1. NbVBr6 [#148]: r2SCAN+U magnetic moment 0.00 μB per atom
2. Cs2FeAuF6 [#225]: r2SCAN theoretical band gap 1.33 eV
3. HfSb2 (hafnium diantimonide) [#129]: r2SCAN magnetic moment 0.00 μB per atom
4. Sr2TiReO6 [#123]: r2SCAN+U density 6.86 g/cm³, energy above competing phases 19 meV/atom
5. anti-bixbyite triberyllium diphosphide: r2SCAN+rVV10 magnetic moment 0.00 μB per atom
6. Zr2ON2 [#70]: r2SCAN volume 14.0 Å³ per atom
7. BaBiO2I [#12]: HSE06 theoretical least direct gap 4.35 eV
8. Tl4TeO5 [P-1]: HISS theoretical band gap by HISS 2.08 eV, theoretical excess of the least direct gap over the band gap by HISS 0.00 eV